First-principles data

Within r2SCAN, an Au substitutional on Zn (site 2 of 3) in BaZn$_5$ (space group Cmcm) (substituted fraction x = 1/20) is found to have a substitutional energy of -0.51 eV.